formula & system & functional & remark & nuclear quadrupole coupling constant C_Q of ⁶⁷Zn [MHz] \\
\hline
a-InZnO (In:Zn = 1:5) & Zn atom (bonded to 4 O at 1.91 to 2.05 Å) (the higher in coupling of 2 such), defect-free quenched configuration #4 & HSE06 on r²SCAN geometries & such values missed their lab check; a learned potential made the glass & 23.6 \\